DFT results

[DFT-r2SCAN] H atom in an interstitial position near the boundary between monoclinic ZrO2(001) and amorphous SiO2, amorphous SiO2 layer, 0.9 Å away from interface 1, bonded to 1 oxygen when the charge is +1 and to 1 silicon when it is -1 (remark: one site in one model; one charge is only metastable; the H stays a proton, with its electrons on the stack's own atoms; its depth differs with its charge; the same calculation in HSE06 missed its lab check): (+1/0) charge transition level above the VBM of monoclinic ZrO2 = 4.61 eV